[LAK on r2SCAN geometries] amorphous phase of InGaZnO₄ (270 K/ps quench), O atom (bonded to 1 In and 3 Zn; 3.10 Å from the defect) at an O vacancy (charge +2; the missing O was bonded to 1 In, 1 Ga and 1 Zn; nearest metals In at 2.6 Å, Zn at 2.7 Å, Zn at 2.8 Å, Ga at 2.9 Å and In at 3.1 Å) (remark: such values missed their lab check; a learned potential made the glass; includes a lasting rearrangement of the glass): electric quadrupole coupling constant C_Q of the O-17 nucleus = -2.35 MHz